{"formula": "Tb6IrI10", "sg": "P-1", "xc": "r2SCAN+rVV10", "volume [Å³/atom]": 37.1}
{"formula": "TiHgTeO₆", "sg": "P312", "xc": "r²SCAN", "net magnetic moment [μB/atom]": 0.00}